Relaxed structures from a DFT study of an adatom of N on free-standing monolayer GaSe

They can include metastable forms and reference structures, such as a clean host or a free molecule. Learned potentials proposed many of the starting structures, and made any amorphous part.

A slab (Ga72NSe72, net moment 1 μB), relaxed in r2SCAN+rVV10:
145
Lattice="22.5035 0 0 -11.2517 19.4886 0 0 0 21" pbc="T T F"
Se 0.131 2.121 7.881
Se 18.621 2.122 7.88
Se 7.505 2.163 8.12
Se 11.247 2.163 8.121
Se -1.876 5.443 8.07
Se 1.888 5.41 8.142
Se 5.634 5.417 8.117
Se 9.376 5.415 8.127
Se 13.119 5.417 8.117
Se 16.865 5.41 8.142
Se -3.752 8.648 8.132
Se 0.001 8.648 8.132
Se 3.755 8.664 8.122
Se 7.503 8.668 8.125
Se 11.249 8.668 8.125
Se 14.997 8.664 8.122
Se -5.625 11.904 8.123
Se -1.875 11.901 8.122
Se 1.874 11.903 8.123
Se 5.629 11.918 8.127
Se 9.376 11.919 8.126
Se 13.124 11.918 8.127
Se -7.499 15.156 8.124
Se -3.75 15.151 8.125
Se -0.001 15.151 8.125
Se 3.748 15.156 8.125
Se 7.504 15.172 8.119
Se 11.248 15.172 8.118
Se -9.374 18.403 8.135
Se -5.618 18.402 8.117
Se -1.875 18.402 8.126
Se 1.867 18.402 8.118
Se 5.623 18.403 8.135
Se 3.76 2.169 8.157
Se 14.993 2.169 8.157
Se 9.376 18.454 8.187
Ga 20.628 3.131 8.802
Ga 0.017 0.087 9.282
Ga 18.735 0.088 9.281
Ga 1.84 3.227 9.272
Ga 9.376 3.246 9.284
Ga 16.913 3.227 9.272
Ga 5.644 3.257 9.287
Ga 13.109 3.257 9.287
Ga 0.003 6.478 9.284
Ga 3.77 6.502 9.286
Ga 7.503 6.502 9.284
Ga 11.25 6.502 9.284
Ga 14.983 6.503 9.286
Ga 18.749 6.478 9.284
Ga -1.875 9.739 9.285
Ga 1.879 9.741 9.284
Ga 16.874 9.741 9.284
Ga 5.629 9.752 9.284
Ga 9.376 9.754 9.285
Ga 13.123 9.752 9.284
Ga -7.498 12.993 9.284
Ga -3.75 12.986 9.284
Ga -0.001 12.986 9.284
Ga 3.748 12.993 9.284
Ga 7.504 13.009 9.284
Ga 11.249 13.01 9.283
Ga -9.376 16.242 9.285
Ga -5.624 16.239 9.283
Ga -1.875 16.236 9.284
Ga 1.874 16.239 9.284
Ga 5.625 16.242 9.285
Ga 9.376 16.254 9.287
Ga -7.493 19.472 9.285
Ga -3.75 19.486 9.284
Ga 0 19.486 9.284
Ga 3.743 19.472 9.286
N 20.626 2.408 10.5
Ga 0.018 0.086 11.719
Ga 18.735 0.087 11.718
Ga 1.84 3.227 11.728
Ga 9.376 3.246 11.717
Ga 16.913 3.227 11.728
Ga 5.644 3.257 11.713
Ga 13.109 3.257 11.713
Ga 0.003 6.478 11.715
Ga 3.769 6.502 11.714
Ga 7.503 6.502 11.716
Ga 11.25 6.502 11.716
Ga 14.983 6.502 11.714
Ga 18.749 6.478 11.715
Ga -1.875 9.739 11.714
Ga 1.879 9.74 11.715
Ga 16.873 9.741 11.715
Ga 5.629 9.752 11.716
Ga 9.376 9.754 11.716
Ga 13.123 9.752 11.716
Ga -7.498 12.993 11.715
Ga -3.75 12.986 11.715
Ga -0.001 12.986 11.715
Ga 3.748 12.993 11.716
Ga 7.504 13.009 11.717
Ga 11.249 13.009 11.716
Ga -9.376 16.242 11.714
Ga -5.624 16.239 11.716
Ga -1.875 16.236 11.715
Ga 1.874 16.239 11.716
Ga 5.625 16.242 11.715
Ga 9.376 16.254 11.713
Ga -7.493 19.472 11.714
Ga -3.75 19.486 11.716
Ga 0 19.486 11.716
Ga 3.743 19.472 11.714
Ga 20.628 3.131 12.198
Se 3.76 2.169 12.843
Se 14.993 2.169 12.843
Se 9.376 18.453 12.813
Se 7.505 2.163 12.88
Se 11.247 2.163 12.88
Se -1.875 5.443 12.929
Se 1.888 5.41 12.858
Se 5.633 5.417 12.883
Se 9.376 5.416 12.873
Se 13.119 5.417 12.883
Se 16.865 5.41 12.858
Se -3.752 8.648 12.867
Se 0.001 8.648 12.867
Se 3.755 8.664 12.878
Se 7.503 8.668 12.875
Se 11.249 8.668 12.876
Se 14.997 8.664 12.878
Se -5.625 11.904 12.876
Se -1.875 11.901 12.877
Se 1.874 11.903 12.876
Se 5.629 11.918 12.873
Se 9.376 11.919 12.874
Se 13.124 11.918 12.873
Se -7.499 15.156 12.875
Se -3.75 15.151 12.874
Se -0.001 15.151 12.874
Se 3.748 15.156 12.875
Se 7.504 15.172 12.882
Se 11.248 15.172 12.882
Se -9.373 18.403 12.865
Se -5.618 18.401 12.883
Se -1.875 18.402 12.874
Se 1.867 18.401 12.883
Se 5.623 18.403 12.865
Se 0.131 2.121 13.119
Se 18.621 2.121 13.12

A slab (Ga72NSe72, net moment 1 μB), relaxed in HSE06:
145
Lattice="22.6561 0 0 -11.328 19.6207 0 0 0 21" pbc="T T F"
Se 0.133 2.135 7.881
Se 18.749 2.136 7.881
Se 3.788 2.182 8.148
Se 7.557 2.177 8.117
Se 11.323 2.177 8.117
Se 15.093 2.182 8.148
Se 1.901 5.445 8.134
Se 16.98 5.445 8.139
Se -1.887 5.479 8.059
Se 5.672 5.453 8.113
Se 9.44 5.451 8.122
Se 13.209 5.453 8.114
Se -3.777 8.706 8.124
Se 0.001 8.708 8.124
Se 3.781 8.722 8.116
Se 7.554 8.726 8.12
Se 11.326 8.726 8.12
Se 15.099 8.722 8.117
Se -5.663 11.984 8.119
Se -1.888 11.981 8.118
Se 1.887 11.984 8.118
Se 5.667 11.997 8.122
Se 9.44 11.999 8.121
Se 13.213 11.997 8.122
Se -7.55 15.258 8.121
Se -3.775 15.253 8.121
Se -0.001 15.253 8.121
Se 3.774 15.258 8.119
Se 7.555 15.275 8.116
Se 11.324 15.274 8.116
Se -9.438 18.529 8.132
Se -5.657 18.525 8.115
Se -1.888 18.526 8.122
Se 1.881 18.525 8.115
Se 5.661 18.527 8.131
Se 9.441 18.577 8.177
Ga 20.768 3.155 8.786
Ga 0.014 0.085 9.272
Ga 18.865 0.085 9.269
Ga 1.86 3.249 9.259
Ga 17.021 3.248 9.262
Ga 5.682 3.277 9.276
Ga 9.44 3.268 9.273
Ga 13.199 3.276 9.276
Ga 0.004 6.523 9.267
Ga 3.793 6.546 9.272
Ga 7.554 6.545 9.273
Ga 11.326 6.545 9.273
Ga 15.085 6.546 9.275
Ga 18.878 6.522 9.271
Ga -1.889 9.803 9.271
Ga 1.892 9.806 9.271
Ga 5.667 9.817 9.272
Ga 9.44 9.819 9.273
Ga 13.213 9.817 9.272
Ga 16.989 9.806 9.271
Ga -7.55 13.08 9.273
Ga -3.775 13.073 9.272
Ga -0.001 13.073 9.272
Ga 3.773 13.08 9.272
Ga 7.554 13.096 9.272
Ga 11.325 13.096 9.272
Ga -5.663 16.348 9.273
Ga -1.888 16.345 9.273
Ga 1.887 16.347 9.272
Ga -9.44 16.352 9.274
Ga 5.662 16.352 9.275
Ga 9.439 16.365 9.277
Ga -7.545 19.605 9.275
Ga -3.775 19.617 9.273
Ga -0.001 19.617 9.273
Ga 3.769 19.605 9.275
N 20.769 2.457 10.498
Ga 0.015 0.082 11.734
Ga 18.865 0.081 11.732
Ga 1.86 3.247 11.74
Ga 17.02 3.247 11.743
Ga 5.682 3.277 11.727
Ga 9.44 3.268 11.73
Ga 13.199 3.276 11.728
Ga 0.002 6.522 11.724
Ga 3.795 6.546 11.725
Ga 7.554 6.546 11.729
Ga 11.326 6.545 11.73
Ga 15.086 6.544 11.728
Ga 18.876 6.519 11.728
Ga -1.888 9.802 11.725
Ga 1.892 9.806 11.727
Ga 5.667 9.817 11.729
Ga 9.44 9.82 11.729
Ga 13.213 9.816 11.729
Ga 16.988 9.805 11.727
Ga -7.55 13.08 11.729
Ga -3.775 13.072 11.729
Ga -0.001 13.073 11.729
Ga 3.774 13.08 11.728
Ga 7.554 13.096 11.729
Ga 11.325 13.096 11.729
Ga -5.663 16.347 11.73
Ga -1.888 16.344 11.729
Ga 1.886 16.348 11.73
Ga -9.439 16.352 11.728
Ga 5.662 16.353 11.729
Ga 9.44 16.366 11.727
Ga -7.545 19.606 11.728
Ga -3.775 19.618 11.73
Ga -0.001 19.617 11.73
Ga 3.769 19.605 11.729
Ga 20.767 3.153 12.209
Se 9.44 18.577 12.829
Se 3.787 2.183 12.856
Se 7.557 2.178 12.886
Se 11.323 2.177 12.886
Se 15.092 2.181 12.857
Se 1.899 5.445 12.86
Se 16.98 5.444 12.866
Se -1.886 5.476 12.935
Se 5.671 5.453 12.888
Se 9.44 5.452 12.88
Se 13.208 5.453 12.889
Se -3.777 8.704 12.871
Se 0.001 8.705 12.872
Se 3.78 8.722 12.883
Se 7.554 8.726 12.882
Se 11.326 8.726 12.882
Se 15.1 8.721 12.884
Se -5.663 11.982 12.882
Se -1.888 11.979 12.882
Se 1.887 11.983 12.881
Se 5.667 11.997 12.879
Se 9.44 11.999 12.881
Se 13.213 11.997 12.88
Se -7.55 15.258 12.883
Se -3.775 15.252 12.881
Se -0.001 15.252 12.881
Se 3.774 15.257 12.882
Se 7.555 15.274 12.886
Se 11.325 15.274 12.887
Se -9.438 18.529 12.873
Se -5.657 18.526 12.888
Se -1.888 18.526 12.881
Se 1.88 18.525 12.888
Se 5.661 18.529 12.874
Se 0.13 2.138 13.117
Se 18.75 2.134 13.119

A slab (Ga72NSe72, charge +1, net moment 2 μB), relaxed in HSE06:
145
Lattice="22.6561 0 0 -11.328 19.6207 0 0 0 21" pbc="T T F"
Se 3.796 2.194 7.945
Se 7.569 2.189 7.934
Se 11.341 2.188 7.945
Se 1.895 5.47 7.942
Se 5.678 5.465 7.934
Se 9.455 5.462 7.942
Se 3.775 8.731 7.936
Se 7.562 8.732 7.946
Se 5.656 11.992 7.946
Se -5.646 18.531 7.943
Se -1.882 18.529 7.937
Se 1.882 18.528 7.946
Se 0.018 2.2 7.989
Se 15.114 2.187 7.974
Se 18.887 2.172 8.021
Se -1.889 5.439 7.99
Se 16.996 5.444 7.986
Se 13.225 5.457 7.962
Se -3.782 8.715 7.973
Se -0.009 8.717 7.961
Se 11.336 8.73 7.962
Se 15.104 8.723 7.976
Se -5.675 11.993 7.973
Se -1.9 11.987 7.96
Se 1.877 11.988 7.953
Se 9.448 12 7.975
Se 13.21 12.002 7.987
Se -7.565 15.27 7.991
Se -3.787 15.259 7.962
Se -0.01 15.257 7.953
Se 3.765 15.258 7.967
Se 7.54 15.262 7.993
Se 11.322 15.275 8.021
Se -9.417 18.542 7.99
Se 5.657 18.525 7.995
Se 9.467 18.549 8.124
Ga 3.829 0.024 9.108
Ga 7.571 0.013 9.091
Ga 11.32 0.008 9.095
Ga 15.07 0.009 9.111
Ga 18.848 0.002 9.144
Ga 1.932 3.308 9.107
Ga 5.692 3.29 9.09
Ga 9.451 3.283 9.094
Ga 13.212 3.281 9.115
Ga -3.778 6.544 9.137
Ga 0.01 6.544 9.12
Ga 7.566 6.549 9.094
Ga 11.333 6.547 9.111
Ga 15.103 6.545 9.13
Ga 3.793 6.555 9.09
Ga -5.666 9.813 9.129
Ga -1.894 9.81 9.119
Ga 1.886 9.806 9.104
Ga 5.664 9.804 9.095
Ga 9.445 9.807 9.116
Ga 13.216 9.812 9.13
Ga -7.552 13.082 9.138
Ga -3.782 13.08 9.12
Ga -0.012 13.077 9.109
Ga 3.763 13.067 9.109
Ga 7.54 13.051 9.111
Ga 5.636 16.337 9.13
Ga 9.422 16.324 9.143
Ga -5.659 16.362 9.121
Ga -1.896 16.355 9.104
Ga 1.867 16.351 9.109
Ga 0.085 0.053 9.156
Ga -1.872 3.276 9.153
Ga 16.983 3.278 9.15
Ga 11.328 13.073 9.151
Ga -9.431 16.367 9.154
Ga 7.586 0.016 11.547
Ga 5.705 3.297 11.547
Ga 3.804 6.566 11.547
Ga 3.893 0.033 11.563
Ga 11.301 0.01 11.552
Ga 14.988 0.018 11.566
Ga 18.579 0.08 11.587
Ga 0.334 0.197 11.603
Ga -1.856 3.276 11.607
Ga 9.451 3.285 11.551
Ga 13.203 3.286 11.572
Ga 16.971 3.288 11.61
Ga 1.973 3.359 11.562
Ga -3.776 6.546 11.592
Ga 0.012 6.547 11.577
Ga 7.568 6.548 11.551
Ga 11.331 6.545 11.568
Ga 15.099 6.546 11.587
Ga -5.665 9.813 11.586
Ga -1.894 9.811 11.576
Ga 1.882 9.802 11.561
Ga 5.656 9.786 11.552
Ga 9.444 9.797 11.573
Ga 13.216 9.808 11.587
Ga 7.506 12.976 11.566
Ga -7.55 13.083 11.593
Ga -3.781 13.08 11.576
Ga -0.018 13.073 11.565
Ga 3.748 13.052 11.566
Ga 11.331 13.058 11.611
Ga 9.358 16.052 11.586
Ga 1.847 16.345 11.565
Ga 5.587 16.309 11.583
Ga -9.424 16.382 11.608
Ga -5.655 16.363 11.578
Ga -1.9 16.355 11.562
Se 3.828 2.213 12.714
Se 7.574 2.192 12.706
Se 11.324 2.184 12.716
Se 15.082 2.179 12.742
Se -1.881 5.455 12.744
Se 1.93 5.504 12.731
Se 5.683 5.468 12.706
Se 9.445 5.457 12.716
Se 13.212 5.455 12.735
Se -3.777 8.723 12.742
Se -0.003 8.722 12.727
Se 3.777 8.724 12.718
Se 7.55 8.72 12.716
Se 11.328 8.719 12.735
Se 15.104 8.723 12.743
Se 5.625 11.947 12.733
Se -5.665 11.993 12.742
Se -1.896 11.988 12.73
Se 1.867 11.978 12.722
Se 9.425 11.977 12.743
Se 3.721 15.232 12.734
Se -7.548 15.27 12.744
Se -3.779 15.262 12.727
Se -0.024 15.253 12.722
Se -5.599 18.545 12.732
Se -1.887 18.535 12.718
Se 1.828 18.523 12.732
N 10.279 19.025 12.678
Se 18.884 2.177 12.783
Se 0.104 2.317 12.777
Se 16.99 5.457 12.755
Se 13.219 11.989 12.756
Se 7.439 15.14 12.772
Se 11.325 15.269 12.784
Se 5.5 18.498 12.772
Se -9.275 18.559 12.778
Se 8.845 18.188 13.066

A slab (Ga72NSe72, net moment 1 μB), relaxed in HSE06:
145
Lattice="22.6561 0 0 -11.328 19.6207 0 0 0 21" pbc="T T F"
Se 11.314 2.186 7.832
Se 15.091 2.187 7.829
Se 18.867 2.189 7.845
Se -1.889 5.451 7.845
Se 13.201 5.46 7.832
Se 16.98 5.459 7.83
Se -3.774 8.722 7.827
Se 15.092 8.731 7.835
Se -5.658 11.99 7.829
Se -1.878 11.983 7.838
Se 1.9 11.983 7.847
Se -3.768 15.255 7.844
Se 0.01 15.254 7.837
Se -1.885 18.525 7.826
Se 1.886 18.527 7.824
Se 5.66 18.53 7.84
Se 3.759 2.161 7.918
Se 7.536 2.185 7.855
Se 1.885 5.428 7.883
Se 5.655 5.438 7.876
Se 9.427 5.456 7.85
Se 0.008 8.708 7.854
Se 3.78 8.71 7.862
Se 7.551 8.723 7.865
Se 11.318 8.731 7.852
Se 5.676 11.993 7.862
Se 9.448 12.008 7.88
Se 13.204 12.003 7.86
Se -7.553 15.268 7.891
Se 3.79 15.259 7.853
Se 7.571 15.275 7.885
Se 11.339 15.288 7.929
Se -5.668 18.525 7.882
Se -0.013 2.144 7.965
Se -9.47 18.548 7.971
Se 9.464 18.561 7.967
Ga 7.572 0.002 8.993
Ga 11.33 0.002 8.977
Ga 15.094 0.005 8.981
Ga 18.842 0.022 9.022
Ga 5.658 3.263 9.039
Ga 9.432 3.274 8.998
Ga 13.204 3.278 8.982
Ga 16.975 3.28 8.988
Ga 20.733 3.287 9.027
Ga -0.006 6.531 9.017
Ga 3.77 6.534 9.026
Ga 7.545 6.54 9.016
Ga 11.319 6.546 8.998
Ga 15.092 6.548 8.984
Ga 18.871 6.544 8.984
Ga -5.664 9.807 8.98
Ga -1.886 9.802 8.991
Ga 1.892 9.805 9.007
Ga 5.663 9.811 9.015
Ga 9.438 9.819 9.018
Ga 13.21 9.816 9.002
Ga -7.543 13.062 8.999
Ga -3.767 13.07 8.99
Ga 0.01 13.074 8.992
Ga 3.782 13.079 9.007
Ga 7.554 13.09 9.028
Ga 11.333 13.092 9.046
Ga -5.642 16.339 9.019
Ga -1.875 16.348 8.988
Ga 1.895 16.353 8.989
Ga 5.667 16.361 9.016
Ga 1.874 3.266 9.072
Ga -9.42 16.36 9.074
Ga 9.436 16.366 9.076
Ga -7.544 19.604 9.063
Ga -0.003 0.002 9.211
Ga 7.623 0.002 11.444
Ga 11.34 0.002 11.433
Ga 15.072 0.007 11.437
Ga 13.2 3.28 11.438
Ga 16.963 3.287 11.445
Ga 15.088 6.549 11.44
Ga 18.86 6.559 11.44
Ga -5.658 9.797 11.436
Ga -1.885 9.801 11.448
Ga -7.516 13.015 11.449
Ga -3.754 13.057 11.447
Ga 0.013 13.072 11.448
Ga -1.858 16.344 11.445
Ga 1.896 16.352 11.446
Ga 18.782 0.025 11.47
Ga 1.855 3.269 11.524
Ga 5.651 3.254 11.496
Ga 9.435 3.275 11.455
Ga 20.702 3.331 11.476
Ga -0.011 6.537 11.475
Ga 3.77 6.539 11.482
Ga 7.545 6.538 11.473
Ga 11.319 6.546 11.454
Ga 1.892 9.807 11.463
Ga 5.662 9.811 11.471
Ga 9.439 9.819 11.475
Ga 13.21 9.813 11.459
Ga 3.78 13.078 11.462
Ga 7.55 13.087 11.484
Ga 11.337 13.103 11.503
Ga -9.341 16.266 11.532
Ga -5.6 16.315 11.472
Ga 5.658 16.361 11.475
Ga 9.42 16.384 11.528
Ga -7.435 19.579 11.519
Ga 22.529 0.069 11.69
Se 7.563 2.17 12.62
Se 11.324 2.179 12.594
Se 15.077 2.188 12.591
Se 18.826 2.209 12.623
Se 5.66 5.444 12.633
Se -1.93 5.501 12.626
Se 1.884 5.465 12.645
Se 9.439 5.45 12.615
Se 13.207 5.455 12.598
Se 16.971 5.468 12.594
Se -3.781 8.726 12.601
Se 0 8.723 12.613
Se 3.777 8.723 12.626
Se 7.551 8.721 12.623
Se 11.327 8.721 12.616
Se 15.103 8.724 12.597
Se -5.632 11.955 12.608
Se -1.871 11.978 12.601
Se 1.892 11.987 12.613
Se 5.661 11.989 12.626
Se 9.443 11.999 12.636
Se 13.231 11.986 12.625
Se -7.451 15.157 12.64
Se -3.722 15.229 12.613
Se 0.018 15.252 12.6
Se 3.771 15.258 12.611
Se 7.534 15.257 12.647
Se -5.529 18.498 12.635
Se -1.845 18.521 12.605
Se 1.876 18.532 12.598
Se 5.59 18.541 12.625
Se 3.763 2.149 12.658
Se -0.094 2.323 12.689
Se 11.347 15.293 12.666
Se 9.252 18.545 12.683
Se -8.876 18.219 13.057
N -10.453 19.051 13.176

A slab (Ga72NSe72, net moment 1 μB), relaxed in HSE06:
145
Lattice="22.6561 0 0 -11.328 19.6207 0 0 0 21" pbc="T T F"
Se 3.785 2.198 7.948
Se 7.566 2.192 7.927
Se 11.342 2.19 7.933
Se 5.673 5.466 7.935
Se 9.452 5.467 7.938
Se 3.768 8.718 7.944
Se -0.005 15.254 7.949
Se -5.637 18.527 7.928
Se -1.871 18.528 7.924
Se 1.894 18.526 7.936
Se 0.006 2.162 8.02
Se 15.115 2.187 7.959
Se 18.885 2.181 7.999
Se -1.89 5.438 7.987
Se 1.885 5.445 7.963
Se 13.223 5.465 7.953
Se 16.991 5.457 7.973
Se -3.785 8.721 7.972
Se -0.01 8.712 7.963
Se 7.56 8.737 7.95
Se 11.333 8.741 7.966
Se 15.097 8.74 7.974
Se -5.681 12.002 7.977
Se -1.9 11.987 7.96
Se 1.88 11.985 7.956
Se 5.655 11.989 7.952
Se 9.45 12.012 7.989
Se 13.199 12.023 8.002
Se -7.579 15.282 8.014
Se -3.787 15.26 7.963
Se 3.775 15.257 7.969
Se 7.558 15.268 8.037
Se 5.673 18.525 7.996
Se -9.428 18.551 8.033
Se 11.302 15.303 8.084
Se 9.462 18.548 8.119
Ga 3.839 0.023 9.106
Ga 7.576 0.008 9.076
Ga 11.335 0.006 9.081
Ga 15.091 0.005 9.104
Ga 1.905 3.274 9.132
Ga 5.682 3.286 9.087
Ga 9.452 3.283 9.083
Ga 13.22 3.281 9.1
Ga 16.99 3.281 9.131
Ga -3.778 6.543 9.129
Ga 0.003 6.535 9.124
Ga 3.781 6.539 9.098
Ga 7.561 6.551 9.093
Ga 11.333 6.554 9.105
Ga 15.102 6.555 9.119
Ga -5.669 9.821 9.127
Ga -1.894 9.809 9.118
Ga 1.883 9.803 9.106
Ga 5.657 9.803 9.099
Ga 9.442 9.821 9.121
Ga 13.211 9.832 9.133
Ga -3.783 13.082 9.12
Ga -0.01 13.076 9.107
Ga 3.767 13.071 9.113
Ga 7.538 13.054 9.132
Ga 5.645 16.344 9.149
Ga -5.663 16.367 9.124
Ga -1.891 16.356 9.096
Ga 1.877 16.351 9.103
Ga 18.857 0.02 9.173
Ga -1.879 3.266 9.156
Ga -7.558 13.095 9.151
Ga 11.319 13.098 9.187
Ga -9.439 16.385 9.209
Ga 9.409 16.369 9.241
Ga 0.053 0.023 9.253
Ga 7.61 0.011 11.531
Ga 11.329 0.007 11.537
Ga 5.695 3.294 11.543
Ga 9.455 3.285 11.539
Ga 7.563 6.549 11.549
Ga 3.931 0.03 11.551
Ga 15.04 0.008 11.556
Ga 18.739 0.048 11.622
Ga -1.874 3.267 11.611
Ga 1.921 3.286 11.59
Ga 13.215 3.283 11.557
Ga 16.979 3.292 11.588
Ga -3.778 6.545 11.585
Ga 0.005 6.535 11.58
Ga 3.783 6.537 11.554
Ga 11.332 6.551 11.561
Ga 15.098 6.558 11.575
Ga -5.667 9.819 11.584
Ga -1.893 9.808 11.574
Ga 1.879 9.797 11.563
Ga 5.643 9.777 11.554
Ga 9.441 9.812 11.578
Ga 13.21 9.83 11.59
Ga 7.496 12.984 11.582
Ga -7.553 13.095 11.606
Ga -3.779 13.08 11.575
Ga -0.015 13.073 11.563
Ga 3.751 13.055 11.57
Ga 11.317 13.108 11.645
Ga 1.859 16.348 11.56
Ga 5.604 16.318 11.603
Ga -5.651 16.368 11.583
Ga -1.891 16.355 11.553
Ga 0.203 0.041 11.714
Ga 9.317 16.201 11.701
Ga -9.43 16.419 11.666
Se 3.835 2.208 12.715
Se 7.579 2.191 12.689
Se 11.331 2.185 12.697
Se 15.089 2.183 12.721
Se -1.889 5.458 12.741
Se 1.908 5.465 12.73
Se 5.683 5.464 12.705
Se 9.446 5.456 12.704
Se 13.213 5.457 12.718
Se 16.979 5.469 12.737
Se -3.779 8.725 12.734
Se -0.005 8.717 12.726
Se 3.764 8.703 12.716
Se 7.547 8.718 12.712
Se 11.326 8.721 12.73
Se 15.098 8.733 12.735
Se 5.611 11.928 12.736
Se -5.66 11.994 12.742
Se -1.894 11.987 12.726
Se 1.864 11.974 12.719
Se 3.717 15.232 12.734
Se -3.766 15.262 12.72
Se -0.018 15.254 12.713
Se -5.55 18.549 12.727
Se -1.859 18.537 12.702
Se 1.852 18.528 12.716
Se 0.038 2.245 12.792
Se 18.859 2.217 12.77
Se 9.419 11.976 12.755
Se 13.215 12.001 12.764
Se 7.416 15.111 12.786
Se -7.532 15.27 12.757
Se 11.311 15.291 12.81
Se 5.541 18.513 12.751
N 10.595 18.461 12.84
Se -9.176 18.592 12.78
Se 8.844 18.29 13.076

A slab (Ga72NSe72, charge -1), relaxed in HSE06:
145
Lattice="22.6561 0 0 -11.328 19.6207 0 0 0 21" pbc="T T F"
Se 3.783 2.187 7.791
Se 7.565 2.189 7.759
Se 11.347 2.188 7.762
Se 15.131 2.183 7.802
Se -1.884 5.414 7.842
Se 1.885 5.449 7.78
Se 17.006 5.43 7.826
Se 5.676 5.461 7.759
Se 9.459 5.464 7.761
Se 13.234 5.457 7.787
Se -3.784 8.705 7.803
Se -0.014 8.703 7.792
Se 3.77 8.724 7.752
Se 7.566 8.737 7.762
Se 11.34 8.737 7.787
Se 15.104 8.723 7.805
Se -5.683 11.995 7.803
Se -1.908 11.981 7.781
Se 1.87 11.983 7.768
Se 5.653 11.993 7.756
Se 9.453 12.017 7.801
Se 13.203 12.015 7.825
Se -7.584 15.287 7.84
Se -3.801 15.261 7.791
Se -0.018 15.253 7.768
Se 3.764 15.257 7.781
Se 7.548 15.274 7.829
Se -5.671 18.533 7.781
Se -1.892 18.528 7.751
Se 1.881 18.524 7.755
Se 5.67 18.525 7.829
Se 18.908 2.152 7.88
Se 11.315 15.303 7.88
Se 0.013 2.12 7.964
Se 9.465 18.548 7.982
Se -9.49 18.578 7.965
Ga 7.554 0.006 8.911
Ga 11.324 0 8.903
Ga 5.675 3.279 8.92
Ga 9.454 3.279 8.909
Ga 13.234 3.27 8.934
Ga 3.78 6.545 8.911
Ga 7.564 6.553 8.909
Ga 11.341 6.551 8.929
Ga -1.897 9.803 8.943
Ga 1.882 9.801 8.92
Ga 5.661 9.812 8.904
Ga 9.446 9.831 8.934
Ga -3.789 13.081 8.942
Ga -0.016 13.074 8.922
Ga 3.763 13.071 8.919
Ga 7.536 13.077 8.935
Ga 1.871 16.349 8.919
Ga -1.902 16.355 8.919
Ga 3.76 19.613 8.935
Ga 3.803 0.024 8.987
Ga 17.019 3.249 8.998
Ga 1.921 3.288 8.986
Ga -3.766 6.527 8.975
Ga 0.006 6.523 8.963
Ga 15.118 6.538 8.957
Ga -5.665 9.813 8.954
Ga 13.219 9.827 8.956
Ga -7.561 13.1 8.973
Ga 11.321 13.118 8.996
Ga 5.644 16.342 8.968
Ga -5.679 16.368 8.962
Ga -1.871 3.251 9.056
Ga 9.411 16.346 9.079
Ga -9.451 16.379 9.055
Ga 7.53 19.602 9.077
Ga 11.309 19.615 9.297
Ga 3.871 0.021 11.433
Ga 7.584 0.008 11.365
Ga 11.311 0 11.358
Ga 5.692 3.289 11.376
Ga 9.46 3.282 11.363
Ga 13.234 3.27 11.389
Ga 1.955 3.35 11.431
Ga -3.765 6.533 11.43
Ga 0.013 6.534 11.422
Ga 15.12 6.534 11.413
Ga 3.797 6.571 11.366
Ga 7.57 6.556 11.364
Ga 11.341 6.551 11.385
Ga -5.664 9.813 11.41
Ga -1.896 9.806 11.399
Ga 1.882 9.801 11.376
Ga 5.654 9.802 11.358
Ga 9.446 9.831 11.389
Ga 13.217 9.83 11.412
Ga 7.499 13.03 11.384
Ga -7.556 13.098 11.429
Ga -3.786 13.08 11.398
Ga -0.02 13.072 11.378
Ga 3.747 13.055 11.376
Ga 1.848 16.343 11.376
Ga 5.591 16.312 11.425
Ga -5.666 16.369 11.421
Ga -1.903 16.354 11.375
Ga 3.699 19.604 11.385
Ga -1.833 3.248 11.511
Ga 17.041 3.225 11.455
Ga 11.313 13.146 11.453
Ga 9.304 16.319 11.541
Ga -9.434 16.414 11.51
Ga 7.451 19.519 11.539
Ga 0.047 0.039 11.808
Se 7.586 2.194 12.515
Se 11.334 2.179 12.518
Se 5.691 5.478 12.516
Se 9.451 5.459 12.522
Se 13.217 5.45 12.545
Se -0.001 8.73 12.545
Se 3.783 8.734 12.526
Se 7.552 8.73 12.518
Se 11.326 8.726 12.545
Se 5.618 11.944 12.536
Se -1.898 11.988 12.544
Se 1.861 11.975 12.528
Se -0.03 15.249 12.528
Se 3.697 15.218 12.544
Se -3.771 15.259 12.545
Se -1.878 18.534 12.525
Se 1.819 18.519 12.536
Se 18.906 2.14 12.634
Se 3.846 2.223 12.565
Se 15.094 2.162 12.554
Se 16.997 5.439 12.573
Se -1.882 5.477 12.596
Se 1.95 5.534 12.57
Se -3.779 8.726 12.563
Se 15.104 8.722 12.558
Se -5.663 11.989 12.562
Se 9.417 11.995 12.554
Se 13.208 12.003 12.573
Se 7.408 15.129 12.596
Se -7.528 15.257 12.595
Se 11.307 15.303 12.633
Se -5.567 18.546 12.569
Se 5.471 18.477 12.596
Se 0.136 2.378 12.667
Se -9.213 18.554 12.666
Se 8.905 18.226 13.021
N 10.399 19.11 13.249
